First-principles data

When Ag3In3Te4I4 (P-4) is calculated with r2SCAN+rVV10, the cell volume per atom is 36.3 Å³ per atom. We ran r2SCAN on CaMg2Si2 (P4/mmm) and found that its cell volume per atom is 21.3 Å³ per atom.